Calculated properties

r²SCAN with HSE06 band edges predicts that the point defect Cl_O in NdOCl in P4/nmm (remark: further charges may be stable) has a N_unpaired (q = +1) of 0.00 and a N_unpaired (q = 0) of 1.
r²SCAN+rVV10 with HSE06 band edges gives As on Se's site in SiSe2 in I4/mcm a N_unpaired (q = 0) of 1 and a N_unpaired (q = -1) of 0.00.